DFT results

Crystal  Symmetry  Theory  Quadrupole coupling size (Ga) [MHz]  Highest NQR line (Ga) [MHz]
NaGaCl3  P21/c, No. 14  r2SCAN+rVV10  40.2  20.3